Fe1 Pb2 in P42/mnm, no. 136
functional: r2SCAN
remark: not the ground state; without LO-TO splitting
highest zone-center phonon: 215 cm-1

cubic MnZrF6 in Fm-3m
functional: PBEsol+DMFT
calculated band gap: 5.17 eV